Simulation summary

Mo(110), with half a layer of O in threefold hollows (2×1), surface Mo atom (bonded to O and 10 Mo, and to 2 O of the adsorbate; 1.1 Å below the adsorbate-free surface's top heavy atom; Mo-O 2.10 Å, Mo-Mo 2.64 to 3.19 Å, Mo-adsorbate O 2.13 to 2.34 Å) beside intact adsorbed hexafluoroacetylacetone (enol), coverage 0.89 per nm²
functional: r²SCAN ΔSCF on r²SCAN+rVV10 geometries
remark: its lab check passed, but had no case like this; at best metastable, as a reacted form is lower
Mo 3d5/2 binding energy (referenced to the Fermi level, calibrated to one measured line): 228.43 eV
Mo 3d5/2 chemical shift referenced to the substrate's own Mo 3d5/2 line: 0.53 eV
initial-state Mo 3d5/2 chemical shift referenced to the substrate signal: 0.63 eV
final-state contribution to the Mo 3d5/2 core-level shift relative to the substrate peak: -0.10 eV